According to r²SCAN+rVV10, La4Sb3Te (Pmmm) has a cell volume per atom of 34.5 Å3/atom.
At the DFT-r2SCAN level, Sr2Pa2O7(331) (Fd-3m) (remark: may be polar) shows a surface energy per unit area of 1.17 J/m^2.
According to r²SCAN+rVV10, Li4ZnGe2Te3S4 (C2) has a cell volume per atom of 23.4 Å3/atom.
At the DFT-r2SCAN level, Cu2S (P-31c) shows a magnetic moment of 0.00 μB per atom.
According to band alignment in G0W0 (on r²SCAN's bands), Cd3S2Cl2(0001) (R-3m) has an ionisation energy of the most stable surface (G₀W₀) of 7.83 eV and an electron affinity χ at the G_0W_0 level of 5.16 eV.
According to DFT-r2SCAN, Rb2Pb2O3 (I213) has a B0 of 22 GPa.
At the DFT-r2SCAN level, LaInTiO5 (Pnma) shows a shear modulus of 50 GPa and a modulus of elasticity of 133 GPa.
According to r²SCAN+U, Ni4Co2O5(O2) (P-3m1) has a maximum local magnetic moment of 2.54 μ_B, a net magnetization of 0.00 T and an energy change from FM to the most stable non-FM ordering of -84.8 meV per magnetic atom.
At the DFT-r2SCAN level, Ho3Cu3AlSi2 (P-62m) shows an E_f of -0.60 eV per atom.
At the DFT-HSE06 level, Ca6SnO8 (P6_3/mmc) shows a theoretical E_gap of 4.67 eV.
According to r²SCAN+rVV10, K6Li3Al3Sb2As4 (C2/c) has a shear modulus of 17 GPa and a modulus of elasticity of 43 GPa.
According to DFT-HSE06, KTlGaAlSe4 (I222) has a theoretical direct band gap of 3.54 eV and a mass density of 5.09 g/cm^3.